First-principles data

r2SCAN meta-GGA predicts that the (112) surface of Ni2La3B2N3 (I4/mmm) (non-spin-polarized) has a vacuum work function of 2.32 eV.

r2SCAN meta-GGA predicts that Co3FeNb2 (P6_3/mmc) has a K0 of 185 GPa.

Measurements on SrO (Fm-3m) find a shear modulus of 58.7 GPa. Measurements on SrO (cubic, Fm-3m) find a Young's modulus of 143 GPa (polycrystal, 293 K, isotropic average from single-crystal data). r2SCAN meta-GGA gives CsCl-type SrO a shear modulus of 34 GPa and a Young's modulus of elasticity of 92 GPa.

r2SCAN meta-GGA predicts that TiCr2O5 (Cmcm) has an average volume per atom of 11.0 A^3/atom.

r2SCAN meta-GGA gives NbTiAlO6 (P4_2nm) a formation energy per atom of -3.15 eV per atom.

Experiment gives AlSb (F-43m) a bulk modulus of 57 GPa (zincblende, EDXD). r²SCAN+rVV10 predicts that AlSb (F-43m) has a K0 of 57 GPa.

r2SCAN meta-GGA predicts that CdZrF6 (Fm-3m) has an average volume per atom of 18.9 A^3/atom.

AFQMC on cohesion (against r²SCAN) predicts that Sc2Ti2O7 (C2/m) has an AFQMC correction to the cohesive energy of -0.12 eV per atom.

r2SCAN meta-GGA predicts that GaCo4Fe7 (P-1) has a net magnetization of 2.20 Bohr magnetons per atom.

PBE0 gives GaScO3 (C2/m) a net magnetization of 0.00 Bohr magnetons per atom.

OFR2 predicts that A15 PdTi3 has a crystallographic density Dx of 6.59 g/cm^3 and an electronic density of states at the Fermi level N(EF) of 1.32 per eV per atom.

r²SCAN+U predicts that Sc3VO6 (R-3) has a formation energy per atom of -3.59 eV per atom.

r2SCAN meta-GGA gives HoTiGe (P4/nmm) a formation energy per atom of -0.81 eV per atom.

r2SCAN meta-GGA predicts that the (11-1) surface of TiGeSi (C2/c) has a vacuum work function of 4.43 eV.

r²SCAN+U+rVV10 predicts that K2Cu(SO4)2·6H2O (P2_1/c) (remark: the magnetic order is undecided) has a maximum local moment m_max of 0.78 Bohr magnetons, a spontaneous magnetization of 0.04 T and an energy advantage of parallel spin alignment over the best alternative arrangement of 0.0 meV per magnetic atom.

r²SCAN+U predicts that V25O32 (P1) has a crystallographic density Dx of 4.98 g/cm^3 and a signed distance to the hull of all other phases (positive above) of 11 meV atom⁻¹.

r²SCAN+D4 predicts that C6O3N6 (P21) has a formation energy per atom of 0.31 eV per atom.

r²SCAN+DMFT at 600 K, paramagnetic predicts that Ti6ON2 (P-31m) has a m*/m_band (DMFT) of 1.16, a DMFT Sommerfeld coefficient Cel/T per formula unit of 13.5 mJ/(mol K²), a DMFT instantaneous local magnetic moment of 1.525 Bohr magnetons, a DMFT persistent local moment of 0.09 Bohr magnetons and a PM-state E_gap (DMFT) of 0.0 eV.

r2SCAN meta-GGA predicts that the (010) surface of Ga2MoTi3 (Cmmm) has a surface formation energy of 1.72 J/m^2.

r2SCAN meta-GGA gives cubic perovskite VBaO3 a net magnetization of 0.20 Bohr magnetons per atom.

HSE06 hybrid DFT predicts that Ba2CaB2O6 (C2/m) has a calculated energy gap of 5.90 eV.

AFQMC on cohesion (with the RPA's size correction) predicts that Al2ZnTe4 (I-4) has an AFQMC atomization energy per atom of 3.167 eV per atom and a relative correlation contribution to the cohesive energy of 43 %.

the RPA on a second structure type (on r²SCAN's orbitals) predicts that wurtzite BP (P63mc) has a relative energy of the rocksalt phase in the random-phase approximation of 1216 meV atom⁻¹.

r²SCAN+rVV10 predicts that SrNaTeF (P4/nmm) has a crystallographic density Dx of 4.38 g/cm^3, a signed distance to the hull of all other phases (positive above) of 53 meV atom⁻¹ and an E_coh of 4.09 eV per atom.